LuAl₃C₃ (P6₃/mmc); r²SCAN+rVV10; atomic volume: 12 Å^3/atom
NaGeP (R3m); r2SCAN; atomic volume: 22 Å^3/atom
cubic perovskite SrTaO₃; r2SCAN; atomic volume: 13 Å^3/atom
Th₂Au₂Zn (P4/mbm); r2SCAN; atomic volume: 25 Å^3/atom
HfNiH₃ (Cmcm); r2SCAN; atomic volume: 8 Å^3/atom
Rb₄BrF₃ (R3̄m); r2SCAN; atomic volume: 26 Å^3/atom
RbBaBr₃ (R3c); r²SCAN+rVV10; atomic volume: 44 Å^3/atom
SrCaTi₂O₆ (Ama2), spin polarisation off; r²SCAN+rVV10; atomic volume: 12 Å^3/atom